Computed values

Task: estimate the RPBE on rescaled rev-vdW-DF2 geometries result for the I_Si defect 0.6 Å beneath the Ni-terminated (100) surface of δ-Ni<sub>2</sub>Si (axes b < a < c, I relaxes off the site) (remark: the same calculation in rev-vdW-DF2 missed its lab check on pure metals; the clean slab may be magnetic).
Answer: substitution energy of I for Si (I referenced to gas-phase HI minus ½ H<sub>2</sub>, Si to solid Si) 0.20 eV

Q: What does LAK on r2SCAN geometries give for an O atom (bonded to 2 In and 1 Ga at 1.80 to 2.16 Å) in amorphous In-Ga-Zn-O (In:Ga:Zn = 2:1:1) (defect-free, quenched sample 5) (remark: such values missed their lab check; a learned potential made the glass)?
A: The electric quadrupole coupling constant C_Q of the O-17 nucleus is -3.38 MHz.

Task: estimate the BEEF-vdW + harmonic transition-state theory on rescaled rev-vdW-DF2 geometries and vibrations result for near-surface H out-diffusion in Pt(111) (the most weakly bound atom of an adsorbed layer of 14.8 H atoms/nm² (7 per cell), with the others left on the surface, from its most stable site 2.15 to 4.3 Å deep to that up to 2.15 Å deep, no tunneling) (remark: not checked against measurements).
Answer: base-10 logarithm of the rate constant in s⁻¹ at 200 °C 12.4, base-10 logarithm of the rate constant in s⁻¹ at 300 °C 12.5 and base-10 logarithm of the rate constant in s⁻¹ at 400 °C 12.6

Task: estimate the PBEsol (partly with r2SCAN force constants) + T-matrix and Boltzmann transport result for the point defect Y<sub>Ga</sub> in wurtzite gallium(III) nitride (neutral, 1e20 defects/cm³) (remark: the same calculation in r2SCAN missed its lab check; from a small supercell, whose images affect the defect strongly).
Answer: lattice thermal conductivity perpendicular to the c axis at 300 K 122 W/(m·K) and κ<sub>L</sub> ∥ c at 300 K 114 W/(m·K)

Q: What does PBE0-D3(BJ)//ωB97X-D3(BJ) give for the GaF + I⁻ channel of DEA to gaseous GaFI (remark: not checked against measurements)?
A: The thermodynamic energy threshold E<sub>thr</sub> at 0 K is -2.08 eV.

Q: What does transition-state theory on ωB97M-V//PBE0-D3(BJ) give for the gas-phase reaction Al(dmap)3 + H2O → Al(OH)(dmap)2 + Hdmap (dmap: 1-dimethylamino-2-propoxo) (remark: not checked against measurements; the barrier from the reactants' complex may be much higher)?
A: The base-10 logarithm of the per-molecule reaction rate in s⁻¹ at 200 °C and p(co-reactant) = 100 Pa is -1.6, the base-10 logarithm of the per-molecule reaction rate in s⁻¹ at 300 °C and p(co-reactant) = 100 Pa is -1.0 and the base-10 logarithm of the per-molecule reaction rate in s⁻¹ at 400 °C and p(co-reactant) = 100 Pa is -0.6.

Task: estimate the PBEsol + Boltzmann transport with a constant mean free path result for Hf<sub>2</sub>CuSi<sub>4</sub> in Cmcm (r2SCAN structure, axes c < a < b) (remark: the same calculation in r2SCAN missed its lab check; a component's sign depends on the scattering that is assumed; so anisotropic that a polycrystal's value can lie far from the mean).
Answer: normal Hall coefficient at 295 K (low field along a, negative for n-type conduction) 10.3 ×10⁻¹⁰ m³/C, low-field Hall coefficient R<sub>0</sub> for H ∥ b at T = 295 K 0.176 ×10⁻¹⁰ m³/C, weak-field ordinary Hall constant at 295 K for a c-axis field (positive if hole-like) 6.79 ×10⁻¹⁰ m³/C and orientation-averaged normal Hall coefficient at 295 K (low field, negative for n-type conduction) 5.77 ×10⁻¹⁰ m³/C

Q: What does ωB97M-V//ωB97X-D3(BJ) give for the gas-phase dissociation Ni(OH)(acac)⁻ → Ni(acac)⁻ + OH (acac: acetylacetonato) (remark: not checked against measurements)?
A: The fragmentation energy at 0 K is 4.45 eV.

Task: estimate the DFT (r2SCAN) result for wurtzite AlN co-doped with Be (4.17% of cation sites) and Ge (4.17% of cation sites) (stress-free, one quasi-random Al44Be2Ge2N48 cell) (remark: the same calculation in r2SCAN+rVV10 missed its lab check).
Answer: high-frequency dielectric constant perpendicular to the c axis 4.24 and high-frequency dielectric constant parallel to the c axis 4.43

Q: What does rev-vdW-DF2 give for the dissociation of adsorbed AlHF<sub>2</sub> into adsorbed AlHF and F on the Al/Rh-terminated RhAl(110) surface (remark: this method puts whole depositions too far uphill; a bond is so stretched that an adsorbate may be little more than its pieces)?
A: The reaction energy at infinite separation of the adsorbed species is 0.82 eV.

Q: What does scalar-relativistic Hartree-Fock give for the isolated neutral Cl–Tc diatomic system (lowest electronic state found, spin-unrestricted) (remark: unlike r2SCAN's)?
A: The N↑ − N↓ at 0.6 Å separation is 2, the N↑ − N↓ at 0.7 Å separation is 2, the N↑ − N↓ at 1.2 Å separation is 4, the N↑ − N↓ at 1.8 Å separation is 6 and the N↑ − N↓ at 2 Å separation is 6.

Q: What does DFT (LDA) give for wurtzite-structure ZnO with 25% of its cation sites occupied by Be ((0001) film at -2% biaxial strain, one quasi-random Zn36Be12O48 cell, single domain) (remark: not checked against measurements; linear only in small strains)?
A: The e33 is 0.84 C/m2, the e31 is -0.79 C/m2, the e15 is -0.56 C/m2 and the effective piezoelectric stress coefficient e<sub>31</sub>,f of a clamped film is -1.15 C/m2.